| formula | space group | case | functional | remark | result |
|---|---|---|---|---|---|
| 3C-SiC | F-43m | Ge on C's site, charge +2, 2 unpaired electrons | PBEsol (partly with r2SCAN force constants) + T-matrix | not checked against measurements; the defect's scattering is probably a little low; a charged defect's resonance can depend on the cell's size; leaves out scattering by the defect's spin or reorientation; rough, as its electronic state depends on the k-points | first (lowest) phonon-scattering resonance frequency, from phase shifts, whether sharp or broad 4.3 THz |
| alpha-quartz SiO2 | P3_221 | S-on-O substitution complexed with interstitial O, charge -1, spin 1/2, about C1 symmetry, nucleus: O with 2 Si at 1.60 to 1.64 Å, 3.03 Å from the atom with the most spin | PBEsol on HSE06 geometries | this charge is never the stable one | Fermi contact hyperfine coupling a_iso of ¹⁷O -2.43 MHz; anisotropic ¹⁷O hyperfine coupling constant b (A∥ = a + 2b) -1.57 MHz; quadrupolar coupling constant χ of oxygen-17 -5.48 MHz; atomic spin population (Voronoi partitioning) 0.011 electrons |
| reaction Ru(cymene)(chd)* → Ru(cyclo[CH2CHCHCHCHCH])(cymene)* + H* on Ru(10-15) precovered with 5.9 NH per nm² | - | 1.69 nm² cell, chd: 1,3-cyclohexadiene, cymene: p-cymene | RPBE//rev-vdW-DF2 | the layer rearranges into a higher form than its reference, and a lower one may exist; an adsorbate's ring lies on the surface, and has nearly left its metal; an adsorbed state may be short-lived; the search may have missed a lower arrangement of the layer; the reactant is unbound in this method, so this means little | reaction barrier measured from the adsorbed reactant 0.34 eV |
| amorphous HfO2 film on amorphous In3GaZn2O8 | - | O atom (bonded to 1 In at 2.02 Å and 2 Hf at 2.11 to 2.12 Å; 2.4 Å from the defect's centre; 0.3 Å into the amorphous In3GaZn2O8 from the interface) at an O vacancy (charge 0; 0.7 Å into the amorphous In3GaZn2O8 from the interface) in a stack | r2SCAN ΔSCF on HSE06 geometries | atoms' shifts narrowly missed their lab check; one small model of the interface | O 1s core-level shift relative to the same atom in the defect-free structure 0.15 eV |
| Ge-I | - | Er substitutional, defect charge +1, Er in a relaxed off-site position, scattering by free carriers excluded, 1e20 defects per cm³ | r2SCAN + T-matrix and Boltzmann transport | this method missed its lab check on dopants that give free carriers; rough, as its electronic state depends on the k-points; sensitive to a small gap between the defect's levels; its structure depends on the supercell's size | mean phonon-defect scattering rate at 0.5 THz (mass perturbation only) 0.020 ns⁻¹; mean phonon-defect scattering rate at 1 THz (mass perturbation only) 0.43 ns⁻¹; mean phonon-defect scattering rate at 1.5 THz (mass perturbation only) 5.1 ns⁻¹; mean phonon-defect scattering rate at 2 THz (mass perturbation only) 44 ns⁻¹; mean phonon-defect scattering rate at 3 THz (mass perturbation only) 19 ns⁻¹; mean phonon-defect scattering rate at 4 THz (mass perturbation only) 7.2 ns⁻¹ |
| intermediate of the gas-phase ligand exchange Ru(C2H5)Cp(CO)2 + Al(CH3)3 → Ru(C2H5)(CH3)(CO)2 + Al(CH3)2Cp | - | singlet state, old and new bonds both present | ωB97X-D3(BJ) | - | r_Al–C (bond formed during the reaction) 2.06 angstrom; Mayer bond index of the Al-C bond that the reaction creates 0.97 |
| amorphous In-Ga-Zn oxide (In:Ga:Zn = 3:1:1) | - | O atom (bonded to 2 In and 1 Ga; to 3 In and 1 Ga without the defect; 3.16 Å from the defect) at an O vacancy (charge +2; the missing O was bonded to 4 In; nearest metals In at 2.2 Å, In at 2.5 Å, In at 2.6 Å, In at 2.7 Å and In at 3.1 Å) | DFT (r2SCAN) | not checked against measurements; a learned potential made the glass; without the cell's charged background, about 0.2 eV higher per unit of positive charge; with the core hole its sign may differ | O 1s binding energy shift without final-state effects, relative to the O average in the defect-free film 0.21 eV; initial-state chemical shift of the O 1s XPS binding energy from the same atom's defect-free value -0.32 eV |
| bixbyite Y2O3 | - | Ca-on-Y substitution complexed with a N-on-O substitution, charge +3, C1 symmetry, atom: the defect's N, with 2 O, 1 Ca and 3 Y as neighbours | DFT (r2SCAN) | - | maximum eigenvalue of the atom's 3×3 on-site Hessian block (all other atoms frozen) 38.7 eV/Å²; intermediate principal value of the onsite force-constant tensor Φii (all other atoms clamped) 25.8 eV/Å²; minimum principal value of the onsite force-constant tensor Φii (all other atoms clamped) 2.16 eV/Å² |
| Si-I | - | Bi substitutional complexed with a Se substitutional, S = 1/2 center, net charge 0, symmetry ~C3v | DD-PBE0 on HSE06 geometries | probably depends on the cell's size | N↑ − N↓ summed over all Bi atoms 0.01 electrons; N↑ − N↓ summed over all Se atoms 0.03 electrons; N↑ − N↓ summed over all Si atoms 0.96 electrons |
| the reaction SiF* → F* + Si* on Si-terminated HfSi(210) (axes b < c < a) | - | - | r2SCAN+rVV10//rev-vdW-DF2 | not checked against measurements | reaction energy E_rxn, non-interacting separate adsorbates -0.72 eV |
| monoclinic HfO2 | P21/c | C on O's site next to La on Hf's site, on the O site with 4 Hf neighbours at a mean 2.20 Å, net spin 1 μB at charge -2 and 0 μB at charge -3, in a metastable form at charge -3 | hybrid DFT (HSE06) | the pair isn't bound at some charges | (-3/-2) triple acceptor level above the valence band 3.95 eV; (-3/-2) triple acceptor level below the conduction band 1.77 eV |
| cubic GaP | - | Ge-on-P substitution, charge 0, spin 1/2, about C1 symmetry, nucleus: P with 4 Ga at 2.36 to 2.39 Å, 3.81 Å from the atom with the most spin | PBEsol on HSE06 geometries | sensitive to the k-mesh | atomic spin population (Voronoi partitioning) 0.042 electrons |